bare Ta(110) surface, surface Ta atom (bonded to H and 10 Ta, and to C and Si of the adsorbate; 0.2 Å above the adsorbate-free surface's top heavy atom) beside the adsorbed product of the step SiHMe3 → SiMe3* + H*, at a coverage of 0.81/nm² by RPBE ΔSCF on r2SCAN+rVV10 geometries (remark: its lab check passed, but had no case like this; the product may have lower forms) => BE(Ta 4f7/2) relative to the Fermi edge with single-line experimental calibration 22.08 eV, Ta 4f7/2 chemical shift referenced to the substrate's own Ta 4f7/2 line 0.51 eV